First-principles data

formula; space group; case; functional; result
AlRu₇; P-6m2; -; DFT (r2SCAN); N(E) within ~0.2 eV of E_F 0.755 states/eV per atom
Ru₃As₂; P-3m1; -; optB88-vdW; N(E) within ~0.2 eV of E_F 0.692 states/eV per atom
MoWB; Cmcm; -; r²SCAN+SOC; N(E) within ~0.2 eV of E_F 0.384 states/eV per atom
RhBa₂; Fm-3m; on the lattice of Sr2Rh; DFT (r2SCAN); "N(E) within ~0.2 eV of E_F 0.715 states/eV per atom; Fermi-surface average of v_F 4.501 10⁵ m/s"